* CaOsO3 [Pnma]: r²SCAN principal component of the electric field gradient at the osmium site -10.8 ×10²¹ V/m², Os quadrupolar asymmetry parameter ηQ 0.62